[ωB97M-V/SMD//B3LYP-D4] aqueous-phase acidic Si–Br hydrolysis with H3O⁺ in a SiH2(SiH3)–Br cluster representing silicon after halogen etching, 3 added explicit waters, c(etchant) = 1 mol/L, along the associative path (remark: this method missed its lab check; probably too high, as the hydronium must stay beside the bond): ΔG of the reactant complex vs. separated reactants (25 °C) = 35.5 kJ/mol, free energy ΔG of the reaction intermediate referenced to infinitely separated reactants (adduct, 25 °C) = 46.2 kJ/mol, ΔG(TS2, Si–Br cleavage + H transfer) vs. separated reactants at 25 °C = 54.1 kJ/mol, relative free energy of the product complex (PC) at 25 °C, with the sum of the isolated reactants set to zero = 49.6 kJ/mol